According to r2SCAN, Nb2MnCo3 [R-3m] has a Nb 4d electron count per atom (filled states) of 4.4, a centroid of the occupied Nb 4d PDOS (E_F = 0) of -2.46 eV, a Mn 3d electron count per atom (filled states) of 5.8, a centroid of the occupied Mn 3d PDOS (E_F = 0) of -2.62 eV, a Co 3d electron count per atom (filled states) of 7.8 and a centroid of the occupied Co 3d PDOS (E_F = 0) of -2.56 eV.